According to DFT (PBEsol), Ti4Si3Ge in Pmmm (remark: doubtful: it includes the strain energy of another functional's geometry) has an energy difference ΔE with respect to the Fmmm ordered configuration of -2.539 meV/atom.